[B3LYP] trigonal PtSe8SnZr2 (P3m1, #156), neutral oxygen interstitial defect, calculated in a cell of 36 atoms: theoretical largest gap near E_F = 0.936 eV, theoretical highest occupied to lowest unoccupied eigenvalue gap = 0.936 eV
[HSE06 hybrid DFT] trigonal Cd4SSe3 (P3m1, #156): theoretical largest gap near E_F = 1.614 eV, theoretical highest occupied to lowest unoccupied eigenvalue gap = 1.614 eV